Calculated properties

## RuIrCl6, two-dimensional crystal, uniaxial strain ε_xx = +1%, x ∥ shortest lattice vector
PW91 results
magnetic moment: 0.12 μB per atom